Computed values

crystal & space group & lab value & method & result \\
\hline
Mn$_{2}$Y$_{3}$Sb$_{3}$O$_{14}$ & R-3m & - & r2SCAN+U shifted to the HSE06 gap & long-wavelength refractive index 1.94; ε$_{∞}$ 3.77; refractive index at a wavelength of 589 nm 1.98; static electronic birefringence 0.009; Δn(589 nm) 0.010; E$_{onset}$ (direct absorption, α = 1/μm) 3.54 eV \\
La2PtO4 & Cmce & - & r2SCAN shifted to the HSE06 gap & long-wavelength refractive index 2.40; ε$_{∞}$ 5.77; refractive index at a wavelength of 589 nm 2.64; static electronic birefringence 0.373; Δn(589 nm) 0.627; E$_{onset}$ (direct absorption, α = 1/μm) 2.65 eV \\
ordered Mg$_{2.5}$Zn$_{0.5}$N$_{2}$ & Pmmn & - & r2SCAN shifted to the HSE06 gap & long-wavelength refractive index 2.21; ε$_{∞}$ 4.87; refractive index at a wavelength of 589 nm 2.39; static electronic birefringence 0.092; Δn(589 nm) 0.113; E$_{onset}$ (direct absorption, α = 1/μm) 2.25 eV \\
C$_{32}$H$_{37}$BrO$_{5}$ & P1 & - & r2SCAN+rVV10 shifted to the HSE06 gap & long-wavelength refractive index 1.70; ε$_{∞}$ 2.89; refractive index at a wavelength of 589 nm 1.74; static electronic birefringence 0.191; Δn(589 nm) 0.224; Abbe's number 26 \\
Ba2CrNbS6 & C2/m & - & r2SCAN shifted to the HSE06 gap & long-wavelength refractive index 3.16; ε$_{∞}$ 9.98; refractive index at a wavelength of 589 nm 4.18; static electronic birefringence 0.177; Δn(589 nm) 0.567; E$_{onset}$ (direct absorption, α = 1/μm) 1.41 eV \\
MnCoCuO$_{4}$ & P4$_{1}$22 & - & r2SCAN+U shifted to the HSE06 gap & long-wavelength refractive index 3.53; ε$_{∞}$ 12.4; refractive index at a wavelength of 589 nm 1.88; static electronic birefringence 0.007; Δn(589 nm) 0.237; E$_{onset}$ (direct absorption, α = 1/μm) 1.20 eV \\
TlAgB2Cl8 & R-3 & - & r2SCAN+rVV10 shifted to the HSE06 gap & long-wavelength refractive index 1.86; ε$_{∞}$ 3.45; refractive index at a wavelength of 589 nm 1.89; static electronic birefringence 0.003; Δn(589 nm) 0.003; Abbe's number 41 \\
MnCs$_{2}$SiO$_{4}$ & Cmc2$_{1}$ & - & r2SCAN+U shifted to the HSE06 gap & long-wavelength refractive index 1.70; ε$_{∞}$ 2.88; refractive index at a wavelength of 589 nm 1.72; static electronic birefringence 0.010; Δn(589 nm) 0.010; Abbe's number 45 \\
BaHfAs$_{2}$O$_{8}$ & P-3 & - & r2SCAN shifted to the HSE06 gap & long-wavelength refractive index 1.74; ε$_{∞}$ 3.04; refractive index at a wavelength of 589 nm 1.77; static electronic birefringence 0.027; Δn(589 nm) 0.028; Abbe's number 52 \\
huntite-type neodymium ferroborate & - & - & r2SCAN+U shifted to the HSE06 gap & long-wavelength refractive index 1.93; ε$_{∞}$ 3.71; refractive index at a wavelength of 589 nm 1.98; static electronic birefringence 0.081; Δn(589 nm) 0.090; Abbe's number 22 \\
VAlLa$_{2}$O$_{6}$ & P2$_{1}$/c & - & r2SCAN+U shifted to the HSE06 gap & long-wavelength refractive index 2.08; ε$_{∞}$ 4.34; refractive index at a wavelength of 589 nm 2.12; static electronic birefringence 0.085; Δn(589 nm) 0.096; Abbe's number 35 \\
Li$_{6}$H$_{5}$F & C2/m & - & r2SCAN shifted to the HSE06 gap & long-wavelength refractive index 1.76; ε$_{∞}$ 3.11; refractive index at a wavelength of 589 nm 1.81; static electronic birefringence 0.002; Δn(589 nm) 0.003; Abbe's number 24 \\
BiLa$_{2}$As$_{3}$ & Imm2 & - & r2SCAN+rVV10 shifted to the HSE06 gap & long-wavelength refractive index 4.68; ε$_{∞}$ 21.9; refractive index at a wavelength of 589 nm 4.47; static electronic birefringence 1.344; Δn(589 nm) 1.383; E$_{onset}$ (direct absorption, α = 1/μm) 0.63 eV \\
BaK$_{6}$O$_{4}$ & P6$_{3}$mc & - & r2SCAN shifted to the HSE06 gap & long-wavelength refractive index 1.73; ε$_{∞}$ 3.01; refractive index at a wavelength of 589 nm 1.78; static electronic birefringence 0.001; Δn(589 nm) 0.001; Abbe's number 20 \\
MnPbBaS$_{3}$ & Cmcm & - & r2SCAN+rVV10 shifted to the HSE06 gap & long-wavelength refractive index 2.54; ε$_{∞}$ 6.44; refractive index at a wavelength of 589 nm 2.75; static electronic birefringence 0.135; Δn(589 nm) 0.247; E$_{onset}$ (direct absorption, α = 1/μm) 2.43 eV \\
Fe$_{8}$Ni$_{3}$Ba$_{2}$Sb$_{2}$O$_{22}$ & C2/m & - & r2SCAN+U shifted to the HSE06 gap & long-wavelength refractive index 2.15; ε$_{∞}$ 4.64; refractive index at a wavelength of 589 nm 2.28; static electronic birefringence 0.069; Δn(589 nm) 0.072; E$_{onset}$ (direct absorption, α = 1/μm) 2.78 eV \\
Sn$_{2}$IrRhTa$_{2}$ & Pm & - & r2SCAN shifted to the HSE06 gap & long-wavelength refractive index 4.02; ε$_{∞}$ 16.2; refractive index at a wavelength of 589 nm 5.09; static electronic birefringence 0.002; Δn(589 nm) 0.012; E$_{onset}$ (direct absorption, α = 1/μm) 2.18 eV \\
CaSeO3 & P21/c & - & r2SCAN+rVV10 shifted to the HSE06 gap & long-wavelength refractive index 1.74; ε$_{∞}$ 3.03; refractive index at a wavelength of 589 nm 1.76; static electronic birefringence 0.121; Δn(589 nm) 0.128; Abbe's number 43 \\
AlSr$_{3}$As$_{3}$ & Pnma & - & r2SCAN+rVV10 shifted to the HSE06 gap & long-wavelength refractive index 2.87; ε$_{∞}$ 8.21; refractive index at a wavelength of 589 nm 3.31; static electronic birefringence 0.072; Δn(589 nm) 0.097; E$_{onset}$ (direct absorption, α = 1/μm) 1.49 eV \\
Nd$_{5}$LiS$_{8}$ & I-4 & - & r2SCAN shifted to the HSE06 gap & long-wavelength refractive index 2.64; ε$_{∞}$ 6.98; refractive index at a wavelength of 589 nm 2.83; static electronic birefringence 0.029; Δn(589 nm) 0.030; E$_{onset}$ (direct absorption, α = 1/μm) 2.98 eV \\
TlMoF6 & C2/m & - & r2SCAN+U shifted to the HSE06 gap & long-wavelength refractive index 1.72; ε$_{∞}$ 2.96; refractive index at a wavelength of 589 nm 1.77; static electronic birefringence 0.030; Δn(589 nm) 0.040; E$_{onset}$ (direct absorption, α = 1/μm) 3.82 eV \\
Ho$_{2}$NdNa$_{3}$Se$_{6}$ & C2/m & - & r2SCAN+rVV10 shifted to the HSE06 gap & long-wavelength refractive index 2.37; ε$_{∞}$ 5.64; refractive index at a wavelength of 589 nm 2.53; static electronic birefringence 0.135; Δn(589 nm) 0.184; Abbe's number 11 \\
TlBr$_{3}$ & R-3 & - & r2SCAN+rVV10 shifted to the HSE06 gap & long-wavelength refractive index 2.25; ε$_{∞}$ 5.06; refractive index at a wavelength of 589 nm 2.47; static electronic birefringence 0.004; Δn(589 nm) 0.037; E$_{onset}$ (direct absorption, α = 1/μm) 2.56 eV \\
C$_{2}$H$_{12}$N$_{6}$O$_{8}$S$_{2}$Zn & I-42d & - & r2SCAN+rVV10 shifted to the HSE06 gap & long-wavelength refractive index 1.55; ε$_{∞}$ 2.41; refractive index at a wavelength of 589 nm 1.57; static electronic birefringence 0.008; Δn(589 nm) 0.009; Abbe's number 63 \\
Na$_{4}$(SeO$_{4}$)$_{2}$·3H$_{2}$O & Fdd2 & - & r2SCAN shifted to the HSE06 gap & long-wavelength refractive index 1.56; ε$_{∞}$ 2.44; refractive index at a wavelength of 589 nm 1.58; static electronic birefringence 0.011; Δn(589 nm) 0.012; Abbe's number 59 \\
CuCaF$_{5}$ & C2/c & - & r2SCAN shifted to the HSE06 gap & long-wavelength refractive index 1.61; ε$_{∞}$ 2.60; refractive index at a wavelength of 589 nm 1.66; static electronic birefringence 0.109; Δn(589 nm) 0.154; Abbe's number 15 \\
K3UF7 & I41/a & K3UF7 (phase not stated): refractive index = 1.426 (at 589 nm, greatest principal value) & r2SCAN+U shifted to the HSE06 gap & long-wavelength refractive index 1.47; ε$_{∞}$ 2.15; refractive index at a wavelength of 589 nm 1.47; static electronic birefringence 0.001; Δn(589 nm) 0.001; Abbe's number 78 \\
Li2BaSb2 & I4/mmm & - & r2SCAN+rVV10 shifted to the HSE06 gap & long-wavelength refractive index 3.47; ε$_{∞}$ 12.0; refractive index at a wavelength of 589 nm 3.29; static electronic birefringence 0.673; Δn(589 nm) 0.046; E$_{onset}$ (direct absorption, α = 1/μm) 0.88 eV \\
VBaAs$_{2}$O$_{8}$ & P2$_{1}$/c & - & r2SCAN+U shifted to the HSE06 gap & long-wavelength refractive index 1.80; ε$_{∞}$ 3.24; refractive index at a wavelength of 589 nm 1.82; static electronic birefringence 0.060; Δn(589 nm) 0.063; Abbe's number 45 \\
SnCaS$_{2}$ & P2$_{1}$/m & - & r2SCAN+rVV10 shifted to the HSE06 gap & long-wavelength refractive index 3.09; ε$_{∞}$ 9.52; refractive index at a wavelength of 589 nm 3.63; static electronic birefringence 0.475; Δn(589 nm) 0.929; E$_{onset}$ (direct absorption, α = 1/μm) 0.92 eV \\
HfMnSr$_{2}$S$_{5}$ & Cmc2$_{1}$ & - & r2SCAN shifted to the HSE06 gap & long-wavelength refractive index 2.41; ε$_{∞}$ 5.81; refractive index at a wavelength of 589 nm 2.60; static electronic birefringence 0.125; Δn(589 nm) 0.199; E$_{onset}$ (direct absorption, α = 1/μm) 2.38 eV \\
TiV2O4 & Fd-3m & - & r2SCAN+U shifted to the HSE06 gap & long-wavelength refractive index 2.48; ε$_{∞}$ 6.14; refractive index at a wavelength of 589 nm 2.99; E$_{onset}$ (direct absorption, α = 1/μm) 2.18 eV; theoretical absorption onset energy minus bandgap 0.11 eV; E$_{onset}$ (direct absorption, α = 10/μm) 2.37 eV \\